DFT results

formula & space group & system & functional & remark & theoretical shear strength from the maximum slope of the γ-surface slip path, with relaxation only perpendicular to the slip plane [GPa] & generalised stacking fault energy at complete slip, with relaxation restricted to the normal direction [mJ/m²] \\
\hline
NiGa & Pm$\bar{3}$m & shear displacement of 1/2[11$\bar{1}$] across the (112) slip plane & r2SCAN & not checked against measurements & 6.53 & 725 \\